{"compound": "Na3As-type Rb3Sb(0001)", "system": "11.1 Å thin film", "method": "revPBE+D3(BJ)", "remark": "doubtful: it includes the strain energy of another functional's geometry", "specific surface energy [J/m^2]": 0.26}
{"compound": "LaFe2AsN", "space_group": "Cmcm", "system": "(100) surface, 5.8 Å film", "method": "BLYP", "remark": "doubtful: it includes the strain energy of another functional's geometry", "specific surface energy [J/m^2]": 1.29}
{"compound": "Cd2P3I(001)", "space_group": "No. 15", "system": "7.4 Å thin film", "method": "r²SCAN", "specific surface energy [J/m^2]": 0.72}
{"compound": "zinc-blende GaP(110)", "system": "3.8 Å thin film", "method": "PBE+D3", "remark": "doubtful: it includes the strain energy of another functional's geometry", "specific surface energy [J/m^2]": 0.77, "experiment": "surface energy = 1.9 J/m² (zinc-blende, (110) face)"}